| compound | symmetry | case | functional | remark | result |
|---|---|---|---|---|---|
| RuO(MeCp) adsorbed on Ru(0001) | - | - | optB88-vdW//rev-vdW-DF2 | the same calculation in rev-vdW-DF2 missed its lab check | formation energy w.r.t. Ru(s) + CH4(g) + H2O(g) + H2(g) 5.21 eV |
| SiO2 on Si0.75Ge0.25(001) strained to Si | - | Si atom (bonded to 4 O at 1.61 to 1.63 Å; 5.2 Å from the defect's centre; 1.4 Å into the amorphous SiO2 from the interface) at interstitial H (charge -1; 0.7 Å into the amorphous SiO2 from the interface) in a stack | r2SCAN ΔSCF on HSE06 geometries | atoms' shifts narrowly missed their lab check; one small model of the interface; the alloy is an ordered stand-in; the frozen core made Si's shifts 12% too large in test molecules | Si 2p chemical shift relative to the same atom in the absence of the defect -0.33 eV |
| SiH3(NMe2) adsorbed on AlN(0001), with NH2 on three in four of the top Al atoms and NH3 on the rest | - | coverage 1.00 per nm², intact | rev-vdW-DF2//r2SCAN+rVV10 | not checked against measurements; the slab has an unscreened polarization field | adsorbate binding energy E_b (more negative = stronger binding) -0.46 eV |
| amorphous Ga-Zn oxide (Ga:Zn = 1:1) | - | O atom (neighbours Ga at 1.86 Å (which has 3 O), Ga at 1.88 Å (4 O), Zn at 1.95 Å (4 O); 3.01 Å from the defect) at an O vacancy (charge +1; the missing O was bonded to 1 Ga and 2 Zn; nearest metals Ga at 1.6 Å, Zn at 1.8 Å, Zn at 2.3 Å, Ga at 3.1 Å and Ga at 3.5 Å) | LAK on r2SCAN geometries | a learned potential made the glass; this form is never the stable one in HSE06 | site-projected s spin magnetisation (PAW sphere) 0.005 electrons; p-projected spin density integrated over the atomic PAW sphere 0.088 electrons |
| Al-terminated θ-CuAl2(110) / one sheet of h-BN / Al-terminated θ-CuAl2(110) junction | - | stack given bottom to top, 1:4:1 coincidence cells, strain up to 2.2%, sequential in-plane rotations 28° then 28° of the close-packed rows relative to the layer below, sheet referenced to its zigzag rows | r2SCAN+rVV10 | an idealized interface | net QTAIM charge per unit area of the lower CuAl2 0.2 e/nm²; net Bader charge per area of the h-BN -0.3 e/nm²; net areal Bader charge of the upper CuAl2 layer 0.2 e/nm² |
| pristine Mo(110) | - | reaction Mo(NtBu)2(NMe2)2 → Mo(NtBu)2(NMe2)* + NMe2* (Mo(NtBu)2(NMe2)2 = bis(tert-butylimido)bis(dimethylamido)molybdenum) at a full inhibitor layer of aniline (bound by aniline → C6H6N* + ½ H2; 2.6 per nm²), less one molecule per cell,, 1.54 nm² surface unit cell, gas-phase pressure of 10 Pa | transition-state theory on r2SCAN+rVV10 | not checked against measurements; a product has no bond to the surface, and might desorb; an unconfirmed saddle; the product can fall back, so it assumes a further step that takes 1 s; with estimated vibrations | log10(r_net / s⁻¹) per site at 150 °C, competing reactions neglected -4.4; log10(r_net / s⁻¹) per site at 250 °C, competing reactions neglected -7.3; log10(r_net / s⁻¹) per site at 350 °C, competing reactions neglected -9.2 |
| theta-TaN | - | orientation-averaged, single crystal, diffuse surface scattering (p = 0) | r2SCAN + a Boltzmann size-effect model | not checked against measurements; its bulk resistivity comes from a calculation that missed its lab check | 295 K resistivity of a square nanowire, 5 nm × 5 nm cross-section 565 micro-ohm cm; 295 K resistivity of a square nanowire, 10 nm × 10 nm cross-section 309 micro-ohm cm; 295 K resistivity of a square nanowire, 20 nm × 20 nm cross-section 178 micro-ohm cm; 295 K resistivity of a square nanowire, 50 nm × 50 nm cross-section 95.4 micro-ohm cm |
| diamond cubic Si | Fd-3m | Ni on Si's site, charge +1, spin 1/2, about C3v symmetry, nucleus: Ni with 4 Si at 2.28 to 2.29 Å, part of the defect and with the most spin | hybrid DFT (HSE06) | transition-metal guests' couplings missed their lab check; sensitive to the k-mesh; much of the isotropic part may be the PAW potential's error; rough, as it's sensitive to the k-mesh; the orbital term is left out, and may be large | smallest-magnitude principal value of the ⁶¹Ni hyperfine tensor 38.0 MHz; ⁶¹Ni principal hyperfine coupling constant of intermediate magnitude 38.0 MHz; ⁶¹Ni A-tensor principal value of greatest magnitude -48.2 MHz; ⁶¹Ni core-polarisation contact hyperfine term 18.0 MHz |